Simulation summary

rev-vdW-DF2 predicts that the band of the Hf-O stretch of OH bonded to Hf (one mode per cell) at the reacting site after the step Hf-O-H* + AlMe3 → Hf-O-AlMe2* + CH4 (earlier: HfCl4 binds at O-H and loses Cl as HCl, then H2O replaces the grafted group's Cl with OH, releasing HCl (three times)) on Q³ α-cristobalite SiO2(101) surface (4.9 SiOH nm⁻²) (cell area 1.6 nm²) (remark: the product may have lower forms) has a mean length of the bonds involved in the stretch of 1.988 angstrom.